First-principles data

Crystal	Space group	System	Method	Remark	Result
the reaction Rh(C2H4)2(Cp)* + O* → Rh(cyclo[CCHCHCHCH])(C2H4)2* + OH* on Rh(100)	-	-	rev-vdW-DF2	this method puts whole depositions too far uphill; an adsorbate's ring lies on the surface, and has nearly left its metal	reaction energy (each species adsorbed separately) -0.66 eV
CH3 adsorbed on Al-terminated Al3Ta(110) precovered with 3.6 N(CH3)2 per nm²	-	1.4 nm² cell	rev-vdW-DF2	-	shortest bond from adsorbate C to surface Al 2.04 Å; C-H bond length within the adsorbate 1.10 Å
amorphous InGaZnO_x (In/Ga/Zn molar ratio 2/3/1)	-	In atom (bonded to 6 O; to 5 O without the defect; 2.86 Å from the defect) at interstitial H (charge -1; as a hydroxyl; nearest metals Ga at 2.4 Å, Ga at 2.8 Å, Zn at 2.8 Å, In at 2.9 Å and In at 3.1 Å)	r2SCAN	not checked against measurements; a learned potential made the glass; it may ionize in a larger cell; metals trap two of the electrons, and in HSE06 such forms are almost never as stable as charge +1; includes a lasting rearrangement of the glass; without the cell's charged background, about 0.2 eV higher per unit of positive charge; with the core hole its sign may differ	initial-state In 1s binding-energy shift (relative to its element's mean in the defect-free film) 0.01 eV; initial-state In 1s binding-energy shift (relative to the same atom without the defect) -0.16 eV
hexagonal La2O3	P-3m1	Hf on La's site next to N on O's site, in its lowest form at each charge	r2SCAN	not checked against measurements	relaxation volume (charge +3, Fermi level at the valence band top) 3.8 Å³; relaxation volume (charge +3, Fermi level at the conduction band bottom) 4.7 Å³
supported 2-atom Nb cluster on hydroxylated m-HfO2(-111) bearing 2.3 terminal and 2.3 bridging OH groups per square nanometre	-	adsorbed without reacting with the surface	r²SCAN+rVV10	this method missed its lab check; rests on an intact structure that is metastable against reacting with the surface; the heaped form may be barely stable, or a saddle	energy of the heaped or upright form less the flat-lying form 2.07 eV
GaSb	F-43m, No. 216	sheared along [11-2] on the (111) plane with hydrostatic pressure held at 4 GPa, remaining stresses relaxed, stress and strain referenced to the hydrostatically compressed crystal	r2SCAN	on a k-mesh that may miss the band edges	calculated band gap (at 0% shear strain) 0.82 eV; calculated band gap (at 1.4% shear strain) 0.74 eV; calculated band gap (at 3.5% shear strain) 0.62 eV; calculated band gap (at 7% shear strain) 0.40 eV; calculated band gap (at 10.5% shear strain) 0.12 eV; calculated band gap (at 14% shear strain) 0.00 eV
Hf2Si2O5N2 with an amorphous structure	-	reaction Si-O + NH3 → Si-NH2 + H-O of one molecule with one Si-O bond, at one representative 1.6 Å bond, attacked Si coordinated to 2 O and 2 N, leaving O coordinated to 1 Si and 2 Hf at 94° and 154° to that bond	r²SCAN on r²SCAN+rVV10 geometries	not checked against measurements; a learned potential made the glass; other bonds change too; the search is unsure in glasses with a metal	energy of the molecule beside the bond before it reacts (relative to the free gas and the empty glass) 0.45 eV
reaction Al(iPr-amd)I* → Al(iPr-amd)* + I* on Al/Cu-terminated η2-CuAl(001) (axes b < c < a)	-	iPr-amd: N,N'-diisopropylacetamidinate	rev-vdW-DF2	this method missed its lab check; the top lies below the separated reactants or products	activation barrier from the adsorbed reactant 0.46 eV
N diffusion along the Σ3 (111)[1-10] symmetric tilt grain boundary in bcc W	-	-	r2SCAN	this method missed its lab check	segregation energy from its most stable site in bulk W (negative if bound) -3.27 eV
Na2Si2O5 with an amorphous structure	-	reaction Na-O + NH3 → Na-NH2 + H-O of one molecule with one Na-O bond, one 2.2 Å site chosen for low transition-state and product energies, attacked Na having 3 O nearest neighbours, leaving O having 1 Si and 2 Na, at angles of 87° and 145° to the bond	transition-state theory on r²SCAN+rVV10	not checked against measurements; a learned potential made the glass; other bonds change too; the search is unsure in glasses with a metal; includes a lasting rearrangement of the glass; no tunnelling or back reaction	log10 of the rate per bond in s⁻¹ (in equilibrium with the gas at 1 bar, 400 °C) 3.2; log10 of the rate per bond in s⁻¹ (in equilibrium with the gas at 1 bar, 900 °C) 4.6
the aqueous oxidation of the Zn-S bond of Zn(OH)(H2O)2-SH (a cluster model of ZnS) by H2O2	-	3 further explicit waters, etchant at 1 mol/L, multistep oxidation	r²SCAN-D4/SMD//B3LYP-D4	this method missed its lab check; includes the metal's uptake of water; the metal may hold too few waters	Gibbs energy of the reactant complex relative to the separated reactants (25 °C) -17.4 kJ/mol; Gibbs energy of the first transition state relative to the separated reactants (Zn-O forms and H transfer, 25 °C) 7.0 kJ/mol; Gibbs energy of the intermediate relative to the separated reactants (with the bond whole and a new group other than water on the metal, 25 °C) -13.0 kJ/mol; Gibbs energy of the second transition state relative to the separated reactants (Zn-O forms, S-O forms, Zn-S breaks, O-O breaks and H transfer, 25 °C) 53.9 kJ/mol; Gibbs energy of the product complex relative to the separated reactants (25 °C) -169.8 kJ/mol
rhombohedral YOF	-	Au-for-Y substitution	HSE06	this charge state isn't settled	distance from the Au atom to its nearest neighbour, O (charge -2) 2.02 Å; displacement of the Au atom from the lattice site (charge -2) 0.89 Å; distance from the Au atom to its nearest neighbour, O (charge -4) 2.65 Å; displacement of the Au atom from the lattice site (charge -4) 1.09 Å
amorphous InGaZnO_x (In/Ga/Zn molar ratio 1/2/1)	-	Zn atom (bonded to 4 O; 2.40 Å from the defect) at interstitial H (charge -1; as a hydroxyl; nearest metals Zn at 2.3 Å, Zn at 2.4 Å, Zn at 2.6 Å, Ga at 2.8 Å and Ga at 3.5 Å)	r2SCAN	such values missed their lab check; a learned potential made the glass; metals trap two of the electrons, and in HSE06 such forms are almost never as stable as charge +1; includes a lasting rearrangement of the glass; the sign means little, as η is near 1	quadrupole coupling C_Q of ⁶⁷Zn -20.5 MHz; field-gradient asymmetry η 0.99
amorphous In-Ga-Zn oxide (In:Ga:Zn = 3:2:1)	-	O atom (bonded to 2 Ga and 1 Zn; 2.89 Å from the defect) at interstitial H (charge -1; as a hydroxyl; nearest metals Ga at 2.5 Å, In at 2.7 Å, In at 2.9 Å, In at 2.9 Å and In at 3.0 Å)	LAK on r²SCAN geometries	such values missed their lab check; a learned potential made the glass; it may ionize in a larger cell; metals trap two of the electrons, and in HSE06 such forms are almost never as stable as charge +1; includes a lasting rearrangement of the glass	quadrupole coupling C_Q of ¹⁷O 5.29 MHz
H2O(a) + Cl(a) → HCl(a) + OH(a) on NiAl(100) (Al-terminated)	-	-	harmonic transition-state theory on RPBE//rev-vdW-DF2	freeing the products takes more than this barrier; a lower minimum lies just before the saddle; no saddle, and the path may rise further; a reactant or product has no intact minimum	log10 of the forward rate constant in s⁻¹ (200 °C, per site at unit coverages) 6.1; log10 of the forward rate constant in s⁻¹ (300 °C, per site at unit coverages) 7.3; log10 of the forward rate constant in s⁻¹ (400 °C, per site at unit coverages) 8.1
uncoated RuAl(110) substrate	-	ordered monolayer of the phosphonic acid C7H9O3P (R-PO(OH)2 → RPO3H* + ½ H2, R = benzyl), grafting density 3.99 molecules/nm², 2 per simulation cell	rev-vdW-DF2	this kind of calculation missed its lab check; r2SCAN+rVV10's magnetism here may be an artefact; such changes were mostly too negative	change in work function on coating -1.41 eV
amorphous In-Ga-Zn oxide (In:Ga:Zn = 1:4:1)	-	O atom (bonded to 3 Ga; to 3 Ga and 1 Zn without the defect; 1.74 Å from the defect) at interstitial H (charge +1; as a hydroxyl; nearest metals Zn at 2.5 Å, Ga at 2.6 Å, In at 2.6 Å, Ga at 2.8 Å and Ga at 2.8 Å)	HSE06 on r²SCAN geometries	such values missed their lab check; a learned potential made the glass; includes a lasting rearrangement of the glass	quadrupole coupling C_Q of ¹⁷O -4.06 MHz
amorphous-state ZrF4	-	reaction ZrBr3* + F* → Zr vacancy + ZrFBr3(g) at a top Zr atom (originally bonded to 6 F), surface unit cell of 1.39 nm²	RPBE//r²SCAN+rVV10	not checked against measurements; a state may be metastable; one site of one small amorphous model	desorption energy of the etch product 0.00 eV
ordered In0.5Al0.5P	P-4m2, No. 115	Be-for-In substitution, best-case growth conditions for incorporation, μ_Be = -0.23 eV and μ_In = -0.27 eV with the elemental standard states as zero	r²SCAN with HSE06 band edges + a hydrogenic model with r²SCAN's band mass	not checked against measurements	formation energy with Fermi level at valence band top (charge 0) 1.32 eV
β-Ga2O3	-	interstitial H neighboring a missing Ga atom, Ga site in a shell of 4 O, mean radius 1.84 Å, charge states -1 and -2 with net moments of 1 μB and 0 μB respectively, the -1 state being metastable	r2SCAN	such energies were too low in their lab check	vertical emission energy if radiative (electron capture at charge -1) 1.20 eV
amorphous InGaZnO_x (In/Ga/Zn molar ratio 2/1/3)	-	O atom (bonded to 2 In, 1 Ga and 1 Zn at 1.85 to 2.52 Å), non-defective cell, melt-quench realization 3	r²SCAN with semicore states	such values missed their lab check; a learned potential made the glass	quadrupole coupling C_Q of ¹⁷O -3.68 MHz
rutile TiO2	P42/mnm	Pd on Ti's site, charge -2, spin 1, about D2h symmetry, nucleus: Ti with 6 O at 1.86 to 2.01 Å, 2.93 Å from the atom with the most spin, mean of 2 alike	DD-PBE0 on HSE06 geometries	hardly checked against measurements for such a metal; much of the isotropic part may be the PAW potential's error; the orbital term is left out, and may be large	isotropic ⁴⁷Ti hyperfine coupling a 0.52 MHz
ZB GaAs	-	Nb-for-Ga substitution, most stable geometry for each charge state	r2SCAN	-	isotropic principal value of the elastic dipole (positive if it expands the crystal) (charge 0) 3.9 eV
substitutional Nb–V_Al pair diffusion along the Σ3 (111)[1-10] symmetric tilt grain boundary in CsCl-type IrAl	-	-	PBEsol	not checked against measurements	migration barrier (along [1-10]) 2.28 eV; migration barrier (along [11-2]) 2.28 eV; migration barrier in the easiest direction minus the bulk's -1.52 eV; migration barrier in the easiest direction minus the bulk's, plus the segregation energy -2.04 eV
Cu	Fm-3m	solute Ga on the (111) surface, unreconstructed, with the B step (close-packed, with a triangular microfacet), on the vicinal (332) surface with terraces 11.7 Å wide, one Ga per 7.6 Å of step, relative to Ga in place of a top-layer Cu atom in the terrace's middle	PBEsol	not checked against measurements; sensitive to the k-mesh	site energy (in place of a step-edge Cu atom) -0.07 eV; site energy (in place of a top-layer Cu atom at the step's foot) 0.29 eV; site energy (attached to the step as an adatom, with the extra Cu atom at the bulk's energy) 0.28 eV; site energy (as an adatom on the terrace, with the extra Cu atom at the bulk's energy) 0.88 eV
a-InZnO (In:Zn = 2:1)	-	Zn atom (neighbours O at 1.96, 1.97, 2.01 and 2.02 Å; nearest metal Zn at 2.75 Å; 2.35 Å from the defect) at interstitial H (charge +1; as a hydroxyl; nearest metals Zn at 2.3 Å, In at 2.6 Å, In at 2.7 Å, In at 2.7 Å and In at 2.8 Å)	LAK on r²SCAN geometries	such values missed their lab check; a learned potential made the glass; the structure isn't a minimum in HSE06	quadrupole coupling C_Q of ⁶⁷Zn -15.5 MHz; field-gradient asymmetry η 0.15
initially bare Si0.5Ge0.5(100)-p(2×2) with buckled dimers after adsorption of 3.3 Cl per nm²	-	reaction 1/2 Cl2(g) → Cl(surface), surface unit cell of 1.23 nm²	r²SCAN+rVV10	this method missed its lab check on metals; one random arrangement of the alloy	mean reaction energy (from zero up to this coverage) -2.62 eV; mean reaction energy (from 1.6 per nm² up to this coverage) -2.67 eV
gas-phase abstraction Ta((CH3)3CN)(N(CH3)2)3 + CH3 → Ta(CH3C(CH2)(CH3)N)(N(CH3)2)3 + CH4	-	-	transition-state theory with Eckart tunneling on PBE0-D3(BJ)//ωB97X-D3(BJ)	not checked against measurements	log10 of the rate constant in cm³ molecule⁻¹ s⁻¹ (100 °C, high-pressure limit) -17.6; log10 of the rate constant in cm³ molecule⁻¹ s⁻¹ (200 °C, high-pressure limit) -16.7; log10 of the rate constant in cm³ molecule⁻¹ s⁻¹ (300 °C, high-pressure limit) -16.1; log10 of the rate constant in cm³ molecule⁻¹ s⁻¹ (400 °C, high-pressure limit) -15.6
OH on the (111) surface of iridium precovered with 2.9 CH2CHCH2 species per nm²	-	1.03 nm² surface supercell	RPBE//rev-vdW-DF2	the same calculation in rev-vdW-DF2 missed its lab check on clean surfaces	formation energy (against H2O(g) and H2(g)) 0.72 eV; change in adsorption energy from the clean surface (positive if weaker) 0.05 eV
amorphous Ru36W24C40	-	melt-quenched, atoms at rest	r²SCAN + Kubo-Greenwood on PBEsol geometries	this method missed its lab check on glasses; some light atoms bonded to each other; not fully relaxed; a learned potential made the glass	residual resistivity 188 μΩ cm
a-InGaO (In:Ga = 1:1)	-	In atom (bonded to 6 O; to 5 O without the defect; 2.64 Å from the defect) at interstitial H (charge -1; as a hydroxyl; nearest metals Ga at 2.6 Å, In at 2.6 Å, In at 2.6 Å, Ga at 3.1 Å and In at 3.2 Å)	LAK on r²SCAN geometries	such values missed their lab check, which had only other elements; a learned potential made the glass; it may ionize in a larger cell; metals trap two of the electrons, and in HSE06 such forms are almost never as stable as charge +1; includes a lasting rearrangement of the glass	quadrupole coupling C_Q of ¹¹⁵In 120 MHz
grain-boundary diffusion of H along the (11-23)[1-100] symmetric tilt boundary of hcp Ru	-	-	RPBE	the same calculation in r2SCAN missed its lab check	migration barrier of the interstitial H (along [1-100]) 0.27 eV; migration barrier of the interstitial H (along [11-2-2]) 0.48 eV